Calculated properties

r²SCAN predicts that Rh3Zn4 (space group R-3) has an electrons per atom (filled shells, Rh 4d) of 8.8, a band centre from the Fermi level (filled shells, Rh 4d) of -2.02 eV, an electrons per atom (filled shells, Zn 3d) of 10 and a band centre from the Fermi level (filled shells, Zn 3d) of -6.96 eV.
r²SCAN predicts that SmZnGa (space group P63/mmc) has an electrons per atom (filled shells, Ga 4p) of 2.9 and a band centre from the Fermi level (filled shells, Ga 4p) of -1.91 eV.
r2SCAN+U gives orthorhombic perovskite DyCoO3 an electrons per atom (filled shells, Dy 5d) of 1.2, a band centre from the valence band top (filled shells, Dy 5d) of -3.15 eV, an electrons per atom (filled shells, Co 3d) of 7.1, a band centre from the valence band top (filled shells, Co 3d) of -2.19 eV, an electrons per atom (filled shells, O 2p) of 4.9 and a band centre from the valence band top (filled shells, O 2p) of -2.62 eV.
r²SCAN gives HfNbFeSi2 (space group C2/m) an electrons per atom (filled shells, Hf 5d) of 3.2, a band centre from the Fermi level (filled shells, Hf 5d) of -3.00 eV, an electrons per atom (filled shells, Nb 4d) of 4.4, a band centre from the Fermi level (filled shells, Nb 4d) of -2.39 eV, an electrons per atom (filled shells, Fe 3d) of 7.0 and a band centre from the Fermi level (filled shells, Fe 3d) of -2.09 eV.
r2SCAN+rVV10 gives AgVTe4 (space group C2/m) an electrons per atom (filled shells, Ag 4d) of 9.8, a band centre from the Fermi level (filled shells, Ag 4d) of -4.82 eV, an electrons per atom (filled shells, V 3d) of 3.8, a band centre from the Fermi level (filled shells, V 3d) of -1.67 eV, an electrons per atom (filled shells, Te 5s) of 1.9 and a band centre from the Fermi level (filled shells, Te 5s) of -11.47 eV.
r²SCAN gives La3CoIn3Si2 (space group P-62m) an electrons per atom (filled shells, In 5s) of 1.1, a band centre from the Fermi level (filled shells, In 5s) of -5.80 eV, an electrons per atom (filled shells, In 5p) of 2.0, a band centre from the Fermi level (filled shells, In 5p) of -2.81 eV, an electrons per atom (filled shells, Si 3p) of 2.8 and a band centre from the Fermi level (filled shells, Si 3p) of -2.23 eV.
r2SCAN+rVV10 predicts that RaAgBr3 (space group C2/m) has an electrons per atom (filled shells, Ag 4d) of 9.9, a band centre from the valence band top (filled shells, Ag 4d) of -2.03 eV, an electrons per atom (filled shells, Br 4p) of 5.7 and a band centre from the valence band top (filled shells, Br 4p) of -1.98 eV.
r²SCAN gives NbPd5Al (space group P4/mmm) an electrons per atom (filled shells, Nb 4d) of 3.9, a band centre from the Fermi level (filled shells, Nb 4d) of -3.53 eV, an electrons per atom (filled shells, Pd 4d) of 9.3, a band centre from the Fermi level (filled shells, Pd 4d) of -3.91 eV, an electrons per atom (filled shells, Al 3p) of 2.1 and a band centre from the Fermi level (filled shells, Al 3p) of -3.82 eV.